Computed values

formula	case	method	remark	+2/0 trap level above the In0.5Ga0.5As valence band edge [eV]	+1/0 trap level above the In0.5Ga0.5As valence band edge [eV]
a Ga vacancy with added 3 H near the interface of Al2O3 on As-terminated In0.5Ga0.5As(001)	5.4 Å into the In0.5Ga0.5As from interface 1, the upper As-terminated (001) face of In0.5Ga0.5As against Al2O3	HISS	one site in one model; one charge is only metastable; the same calculation in HSE06 missed its lab check	-0.10	-0.47